Calculations on the etch step CH3Cl(g) → CH3 (on 1 O and 1 Sr) + Cl (on 2 Sr) (CH3Cl breaking its C-Cl bond) on adsorbate-free, SrO-terminated (001) slab of tetragonal SrTiO$_{3}$ (surface unit cell of 1.21 nm²) with ωB97M-V//r2SCAN+rVV10 (remark: not checked against measurements) yield an adsorption energy before reaction (negative if bound) of -0.46 eV and a reaction energy (from the separated reactants to the product) of -1.94 eV.
Calculations on a gain peak (mostly the antisymmetric C-H stretch of CH3 bonded to N; the higher in wavenumber of 2 such) in the infrared difference spectrum (after less before, reacting groups only, field normal to the surface, 20 cm-1 line width) of the step SiMe3(NMe2) → SiMe3* + NMe2* on unpassivated Si(100) reconstructed into asymmetric dimers with p(2×2) periodicity (1.2 nm² supercell) with r2SCAN+rVV10 (remark: not checked against measurements; this method's intensities are noisy on Si and Ge, and weak ones by twofold or more; the product may have lower forms) yield an infrared intensity gained (per cell, as that of one line of the same height) of 20 km/mol.
Calculations on SiCl4 adsorbed on Si-terminated tetragonal MoSi2(112) with rev-vdW-DF2 yield a longest Cl-Si bond length within the adsorbate of 2.04 Å.
With r2SCAN on an unrelaxed geometry taken from a crystal, we obtain for gaseous Mo(C5Me5)(NtBu)Cl2 (from the crystal with space group P212121, 4 formula units per primitive cell) an energy of the S = 3/2 state relative to the S = 1/2 state of 320 kJ/mol.